Simulation summary

Calculations on tetragonal IrNi9Co2 (space group P4/mmm) with r2SCAN+SOC yield a magnetic anisotropy constant of -2.09 MJ/m³ and a magnetic anisotropy energy of -0.16 meV per magnetic atom. Calculations on interstitial V in scheelite-type YVO4 (space group I41/a) with DD-RSH-CAM yield a transition level above valence band (+5/+4) of 0.70 eV. With r2SCAN, we obtain for Fe2AuAl3 (space group P4/mmm) (remark: With all its spins parallel, the crystal lies 40 meV per spin above this order in r2SCAN, which is far less than in the model. So its spins don't follow the model, and none of these values can be relied on) a slowest magnon speed of 93 km/s. With r2SCAN+rVV10, we obtain for the 197Au Mössbauer spectrum of Tl2CuAuCl6 (space group I4/mmm) a quadrupole splitting (Au) of -0.20 mm/s, a field gradient Vzz (Au) of -1.92 ×10²¹ V/m² and a field gradient's asymmetry (Au) of 0.00.